Simulation summary

rhombohedral LaRbCl4 (11-20) in R-3m, no. 166 (10.2 Å thick film) was studied in PBE+D3(BJ), where its valence band maximum below the vacuum level equals 6.6 eV.

Within DFT-PBEsol, monoclinic AlGa3N2P2 (010) in Cm, no. 8 (5.3 Å thick film) is found to have a valence band maximum below the vacuum level of 5.4 eV.

A 2D form of Hf4P2Se3SCl2 was studied in r2SCAN+rVV10 (remark: doubtful), where its valence band maximum below the vacuum level equals 5.5 eV.

Within DFT-r2SCAN, alpha-Li2O (311) (12.6 Å thick film) is found to have a valence band maximum below the vacuum level of 4.4 eV.

Within RPBE, tetragonal ZrSiO4 (100) in I-4m2, no. 119 (3.7 Å thick film) is found to have a valence band maximum below the vacuum level of 7.2 eV.

Within DFT-PBE, a (010) film of Ga2AlP3 (about 12 Å thick ({110} on the underlying cubic axes), with As for the outermost P) is found to have a valence band maximum below the vacuum level of 5.3 eV.

Within DFT (LDA), orthorhombic TiZrPb2O6 (010) in Amm2, no. 38 (4.0 Å thick film) is found to have a valence band maximum below the vacuum level of 5.2 eV.

Within revPBE+D3(BJ), wurtzite GaAs (10-10) in P63mc, no. 186 (10.3 Å thick film) is found to have a valence band maximum below the vacuum level of 4.8 eV. Experiment gives GaAs (F-43m) an ionisation energy of 5.5 eV (sum of gap and electron affinity).